DFT results

| formula | space group | method | result |
|---|---|---|---|
| monoclinic Nb$_2$O$_2$(S$_2$O$_5$)(SO$_3$)$_2$ | Pc | r2SCAN | formation energy from the elements -1.71 eV/atom |
| hexagonal AgAlO$_2$ | P6$_3$/mmc | r2SCAN | total magnetic moment per atom 0.00 μ_B/atom |
| orthorhombic NaCd$_2$InS$_4$ | Pmn2$_1$ | HSE06 | total magnetic moment per atom 0.00 μ_B/atom |
| Suzuki-type Na$_6$MgCl$_8$ | - | HSE06 | computed minimum vertical gap between the valence and conduction bands 6.66 eV |